{"compound": "WO3", "space_group": "P-42_1m, No. 113", "system": "+1% uniaxial strain parallel to [110]", "method": "MACE-MPA-0 (machine-learned potential)", "remark": "without LO-TO splitting", "highest optical phonon frequency at Γ [cm⁻¹]": 970}
{"compound": "CuPt-ordered InP0.5As0.5", "method": "MACE-MPA-0 (machine-learned potential)", "remark": "without LO-TO splitting", "highest optical phonon frequency at Γ [cm⁻¹]": 290}
{"compound": "AlCd4Sr5", "space_group": "P4/mmm, No. 123", "method": "SevenNet-l3i5 (machine-learned potential)", "remark": "without LO-TO splitting", "highest optical phonon frequency at Γ [cm⁻¹]": 130}
{"compound": "InGaAs2", "space_group": "P3m1", "method": "MACE-MPA-0 (machine-learned potential)", "remark": "without LO-TO splitting", "highest optical phonon frequency at Γ [cm⁻¹]": 237}